Computed values

When the etch step (*Ge)2(*GeH)SiH + HCl(g) → (*Ge)(*GeH)SiHCl + *GeH (HCl breaking the Si-Ge back bond; Ge in place of three of the site's Si neighbours) on Si(100)-(2×1), with one H on each dimer atom (1.18 nm² cell) is calculated with RPBE//r2SCAN+rVV10 (remark: r2SCAN+rVV10 missed its lab check on barriers; a lower path may exist; other bonds change too), the activation barrier (from the adsorbed state) is 1.53 eV, the transition-state energy (relative to the separated reactants) is 1.68 eV and the overall barrier (largest rise from any state to a later one) is 1.68 eV.

We ran r2SCAN+rVV10//rev-vdW-DF2 on the reaction AlHI2* → AlHI* + I* on Al/Ir-terminated IrAl(110) (remark: this method puts whole depositions too far uphill; a bond is so stretched that an adsorbate may be little more than its pieces) and found that its reaction energy (each species adsorbed separately) is -0.61 eV.

We ran HSE06 on r2SCAN geometries on an O atom (bonded to 2 In, 1 Ga and 1 Zn; 3.41 Å from the defect) at interstitial H (charge -1; as H on metal; nearest metals Zn at 1.7 Å, In at 1.9 Å, Zn at 2.7 Å, In at 2.9 Å and Ga at 3.3 Å) in amorphous InGaZnO4 (remark: such values missed their lab check; a learned potential made the glass; usually not the lowest form at this charge; includes a lasting rearrangement of the glass) and found that its quadrupole coupling C_Q of ¹⁷O is 1.59 MHz.

We ran r²SCAN on oxygen vacancy in TiN(001)/m-HfO2(010)/TiN(001) stack with 3.7 extra O atoms per nm² (7.0 Å from the electrode's outer plane at interface 2, in the monoclinic HfO2, at a site bonded to 4 Hf, 9.4×10¹³ per cm²) (remark: one site in one model; the defect moves or rebonds away from this site; includes another atom's leaving its site; only metastable here; the charge is unsure) and found that its charge state at the electrode's Fermi level is 2 e.

When Al(CH3CH(CH2)CH3)3 adsorbed on Al/Ni-terminated NiAl(110) precovered with 12.2 Al per nm² (1.64 nm² cell) is calculated with rev-vdW-DF2, the net Bader charge on the adsorbate is -0.42 e, the work function change on adsorption is -0.28 eV and the highest harmonic wavenumber of the adsorbate is 3002 cm-1.

We ran PBE0-D3(BJ)/SMD//B3LYP-D4 on the aqueous cleavage of the Si-C bond of Si(OH)3-CH2NH2 (a cluster model of a low-k film, as made or after a plasma) by acid hydrolysis with H3O⁺ (3 further explicit waters, etchant at 1 mol/L, an alternative to the lowest path found, associative path) (remark: this method missed its lab check) and found that its Gibbs energy barrier at 25 °C (largest rise from the reactants or any minimum reached first) is 162.8 kJ/mol.

When a surface O atom (bonded to H and 2 Al; donating an H bond to O; 2.5 Å below the adsorbate-free surface's top heavy atom) beside intact adsorbed WF6 on am-Al2O3 with a surface OH concentration of 7.2 per nm² (coverage 0.90 per nm²) is calculated with PBEsol ΔSCF on r2SCAN+rVV10 geometries (remark: its lab check passed, but had no case like this; one small patch, and a learned potential made the glass; the surface is metastable, as it has a lower form; a bond of the surface opens), the core-level O 1s binding energy (from the vacuum level of the adsorbate-free surface, calibrated to one measured line) is 537.90 eV and the core-level O 1s binding-energy shift (relative to the substrate's own line) is 1.86 eV.

When an In atom (neighbours O at 2.09, 2.13, 2.30 and 2.34 Å; H at 1.74 Å; nearest metal Ga at 3.07 Å; 1.74 Å from the defect) at interstitial H (charge -1; as H on metal; nearest metals In at 1.7 Å, Ga at 2.9 Å, In at 3.0 Å, In at 3.4 Å and In at 3.4 Å) in amorphous In-Ga-Zn oxide (In:Ga:Zn = 3:1:2) is calculated with r²SCAN (remark: not checked against measurements; a learned potential made the glass; usually not the lowest form at this charge; without the cell's charged background, about 0.2 eV higher per unit of positive charge; with the core hole its sign may differ), the initial-state In 1s binding-energy shift (relative to its element's mean in the defect-free film) is 0.12 eV and the initial-state In 1s binding-energy shift (relative to the same atom without the defect) is -0.19 eV.

We ran scalar-relativistic ωB97M-V on an isolated neutral B–Y atom pair (lowest electronic state found, spin-unrestricted) (remark: unlike r2SCAN's) and found that its net number of unpaired spins (0.35 Å apart) is 0.00 and its net number of unpaired spins (1.8 Å apart) is 0.00.

When the reaction Cu(acac)* + O* → Cu(CH3C(O)CHC(CH2)O)* + OH* on Cu(111) (acac: acetylacetonate) is calculated with rev-vdW-DF2, the C-H distance in the transition state (breaking bond) is 1.42 Å, the H-O distance in the transition state (forming bond) is 1.19 Å, the magnitude of the transition state's imaginary frequency (rigid slab) is 1060 cm-1, the net Bader charge on the adsorbate in the transition state is -1.10 e and the zero-point correction to the forward barrier is -0.16 eV.

We ran r2SCAN+rVV10 on the reaction As-Se + H2O → As-OH + H-Se of one molecule with one As-Se bond in As2Se3 (amorphous) (at one 2.43 Å bond picked as typical, with the attacked As bonded to 3 Se, and the leaving Se to 2 As at an angle of 98° to the bond, with the molecule beside it, before it reacts) (remark: a learned potential made the glass) and found that its distance from the attacked As to the leaving Se is 2.46 Å, its distance from the attacked As to the molecule's O is 4.09 Å, its distance from the molecule's O to the transferred H is 0.97 Å and its distance from the leaving Se to the transferred H is 3.52 Å.

When the gas-phase reaction BMe2(acac) → BMe(acac) + Me (acac: acetylacetonato) is calculated with ωB97M(2)//PBE0-D3(BJ) (remark: not checked against measurements), the bond dissociation enthalpy at 298 K is 236.3 kJ/mol.

When the Al–vacancy complex (Al_Si–V_O) in sinoite (Si2N2O) (charge +1, atom: Si with 3 N at 1.65 Å, 2.2 Å from the defect) is calculated with PBEsol ΔSCF on r2SCAN geometries (remark: such values missed their lab check; the frozen core may make Si's shifts 10 to 20% too large), the core-level Si 2p binding-energy shift (relative to the perfect crystal) is 1.21 eV.

We ran PBEsol on HSE06 geometries on Co on Ga's site in wurtzite GaN (P63mc) (charge 0, spin 2, about Cs symmetry, nucleus: Ga with 4 N at 1.94 to 1.96 Å, 3.18 Å from the atom with the most spin, mean of 2 alike) (remark: not a gapped ground state in this method; the isotropic part lacks core polarization) and found that its isotropic ⁶⁹Ga hyperfine coupling a is 2.63 MHz and its axial ⁶⁹Ga hyperfine coupling b (A∥ = a + 2b) is 1.37 MHz.

We ran B2GP-PLYP-D3(BJ)//ωB97X-D3(BJ) on gaseous CCl3I (name: trichloroiodomethane) (remark: not checked against measurements) and found that its adiabatic ionization energy (the cation is in loosely held pieces) is 9.36 eV, its vertical electron affinity is 0.61 eV, its adiabatic electron affinity is 1.73 eV and its anion vertical detachment energy is 2.91 eV.

We ran rev-vdW-DF2//r2SCAN+rVV10 on the reaction O-H* + Hf(NMe2)4 → O-Hf(NMe2)3* + HNMe2 (Hf(NMe2)4 = tetrakis(dimethylamido)hafnium) at a full inhibitor layer of aniline (bound by aniline + OH* → C6H6N* + H2O; 4.2 per nm²) on amorphous HfO2 film surface with an areal OH density of 6.7/nm² (1.19 nm² cell) (remark: not checked against measurements; a surface atom is drawn up, over an unknown barrier; an unconfirmed saddle; one patch of a glass that a learned potential made) and found that its transition-state energy (relative to the separated reactants) is 1.70 eV, its activation barrier (from the adsorbed state) is 2.34 eV and its shift of the transition-state energy by the inhibitor (inhibited less uninhibited surface, each at its best site) is 3.37 eV.

When ZrO2:Ba (Pca2₁, 3.12% cation-site substitution, 1.56% of O sites vacant for charge balance) ((111) film at +1% biaxial strain, one quasi-random Zr31BaO63 cell, single domain, axis 1 the long one and 3 along the polarization as counted from fluorite) is calculated with r²SCAN (remark: not checked against measurements), the elastic constant C44 is 79 GPa, the elastic constant C55 is 68 GPa and the elastic constant C66 is 100 GPa.

We ran RPBE on r2SCAN geometries on iridium on a ruthenium site at an I2-type (0001) stacking fault in Ru (P6_3/mmc) (remark: not checked against measurements) and found that its segregation energy (on the site nearest the fault plane, negative if bound) is -0.098 eV.

When an interstitial O2 molecule in a-GaZnO with Ga:Zn = 1:1 (at a site beside a void where it rests at charge 0 as a triplet O2 molecule, with O bonded to no metal, and O bonded to no metal, Fermi level at the conduction band minimum, against O2 gas) is calculated with HSE06 (remark: a learned potential made the glass; not checked against measurements, and a related check on crystals missed; without dispersion; one site in one model), the formation energy (charge 0) is 1.15 eV and the formation energy (charge -1) is 0.46 eV.

When Cl⁻ formation from gaseous IrFCl by electron-induced ion-pair dissociation, leaving IrF⁺ is calculated with CCSD(T)//ωB97X-D3(BJ) (remark: not checked against measurements), the thermochemical threshold energy at 0 K is 9.97 eV.

We ran RPBE on 1/2⟨110⟩ edge dislocation with an H interstitial in Ni (Fm-3m) (Burgers vector 1/2⟨110⟩, line along ⟨112⟩, glide plane (111), one defect per 8.7 Å of line) and found that its distance from H to its nearest atom (in the bulk) is 1.81 Å, its Löwdin charge of H (in the bulk) is -0.26 e and its Hirshfeld moment of H (in the bulk) is 0.01 μB.

When a 5-layer stack of WS2 in AbA CaC AbA CaC AbA stacking (sites lettered from the bottom, anions in capitals) is calculated with LDA (remark: not checked against measurements), the lattice constant (fixed at the lone layer's) is 3.131 Å, the electrostatic potential step (vacuum above minus below) is 0.0 mV and the out-of-plane 2D polarization (positive upward) is 0.000 pC/m.

We ran HSE06+D3(BJ) on a singly coordinated O bonded to one Si near the a-SiO2/monolayer MoS2 interface (0.5 Å into the amorphous SiO2 from interface 1, Fermi level at the VBM of monolayer MoS2, against H2 molecules) (remark: one site in one model; includes a wider rearrangement of the stack; not converged with the cell's size; not checked against measurements) and found that its formation energy from the H-passivated site (charge +1) is 1.65 eV and its formation energy from the H-passivated site (charge 0) is 2.91 eV.

When the gas-phase dissociation SiCpH2 → SiH2 + Cp is calculated with PBE0-D3(BJ)//ωB97X-D3(BJ) (remark: not checked against measurements), the bond dissociation energy at 0 K is 2.22 eV.